First-principles data

r²SCAN gives Ti₃Ru₂Pt (P4/mmm) a Vzz(Ru) of -0.54 ×10²¹ V/m², a η of the EFG at Ru of 0.00, a modulus of the ruthenium nuclear quadrupole coupling e²Qq/h of 6.06 MHz and a highest ν_NQR(Ru) of 1.82 MHz.